Calculated properties

Within HSE06, a substitutional Si impurity at the C site in hexagonal Zr3CN2 in P-6m2 (1 of 6 replaced) is found to have a D(E) averaged from about 0.4 eV below to about 0.4 eV above E_F of 0.214 states/eV per atom.
The (110) surface of DyCd in Pm-3m (7.9 Å film) was studied in MACE-MPA-0 (machine-learned potential), where its γ_surf equals 0.8 J/m².
tetragonal Ti3MoNi2(110) in P4/mmm (6.6 Å thick layer) was studied in SG4, where its D(E) averaged from about 0.2 eV below to about 0.2 eV above E_F equals 1.345 states/eV per atom.
Within PBEsol, trigonal TiVMo2N4(11-20) in P3m1 (4.2 Å thick layer) is found to have a WF of 3.8 eV.
Within LDA, orthorhombic Mg2Y2Cu(100) in Ibam (12.7 Å thick layer) (remark: doubtful: it includes the strain energy of another functional's geometry) is found to have a γ_surf of 1.2 J/m².
Within EV93, the (101) surface of Co2Pt3Cu in P4/mmm (10.4 Å film) is found to have a WF of 4.1 eV.
Within PBEsol, a neutral Ti antisite on the Cu site in orthorhombic Ti2CuAl in Pmmm (supercell size: 32 atoms, reference: pure elements) is found to have a defect formation energy of 0.6 eV.
A neutral C vacancy (site 3 of 7) in monoclinic Ti2Nb3Ta2C7 in Cm (supercell size: 42 atoms, reference: pure elements) was studied in r2SCAN, where its defect formation energy equals 0.6 eV.
ThSe in Pm-3m was studied in r²SCAN+SOC, where its formation energy equals -1.6 eV per atom.
hexagonal Ti5Sn3 in P63/mcm was studied in HSE06, where its D(E) averaged from about 0.4 eV below to about 0.4 eV above E_F equals 0.506 states/eV per atom.
Within HSE06, rhombohedral Sc6IrO12 in R-3 is found to have a computed band gap of 2.1 eV.
Sc2HfN3 in P-3m1 was studied in OFR2, where its D(E) averaged from about 0.4 eV below to about 0.4 eV above E_F equals 0.179 states/eV per atom.
Within BLYP, cubic Mo6CoRh in Pm-3 is found to have a D(E) averaged from about 0.4 eV below to about 0.4 eV above E_F of 1.204 states/eV per atom, a spin polarization around the Fermi energy of -8.48 % and a highest spin magnetic moment among all atomic sites of 1.020 Bohr magnetons.
Within HSE12s, triclinic BaIrO5(010) in P-1 (11.6 Å thick layer) (remark: doubtful) is found to have an electron affinity χ of 5.5 eV.
monoclinic AuAsO3(100) in C2/m (4.8 Å thick layer) was studied in HSE06 (remark: doubtful: it includes the strain energy of another functional's geometry), where its γ_surf equals 0.3 J/m².
Within r2SCAN, a neutral P vacancy (site 5 of 7) in In3Ga2Al2P7 in R3m (42-atom cell) (remark: doubtful) is found to have a total spin moment m_s of the cell of 0.333 Bohr magnetons and a highest spin magnetic moment among all atomic sites of 0.043 Bohr magnetons.
A substitutional Cd impurity at the Zn site (next to 3 Pt and 5 Zn) in triclinic Ca3Pt4Zn7 in P-1 (1 of 14 replaced) was studied in HSE06, where its D(E) averaged from about 0.4 eV below to about 0.4 eV above E_F equals 0.319 states/eV per atom.
Within r2SCAN, In substituting for Hg (next to 2 Cl) in K2Hg2SO3Cl4 in P21/m (1 in 4) is found to have a ΔE_sub of -0.5 eV.
A neutral Mg vacancy in trigonal Mg2NiO3 in P-3m1 (supercell of 54 atoms) was studied in r²SCAN+rVV10, where its total spin moment m_s of the cell equals 16 Bohr magnetons and its highest spin magnetic moment among all atomic sites equals 1.653 Bohr magnetons.
Within PET-OMat-S (machine-learned potential), Mo2V3Co in R-3m is found to have a bulk elastic modulus of 205 GPa.
Within r²SCAN+D3(BJ), ZnIn5Te8 in C2 is found to have a D(E) averaged from about 0.4 eV below to about 0.4 eV above E_F of 0.410 states/eV per atom.
Within HSE06, trigonal MgZn3Se3Te(11-20) in P3m1 (10.3 Å thick layer) is found to have a computed band gap of 2.6 eV.
MgAuBiTe3 in P21/m was studied in r2SCAN (remark: without LO-TO splitting), where its highest phonon wavenumber at q = 0 (without LO–TO splitting) equals 261 cm⁻¹.
Within HSE06, rhombohedral Sr3CoRuO6 in R-3c is found to have a computed largest E_g near the Fermi energy of 1.641 eV, a computed E_gap (HOMO-LUMO) of 1.641 eV and a highest spin magnetic moment among all atomic sites of 2.719 Bohr magnetons.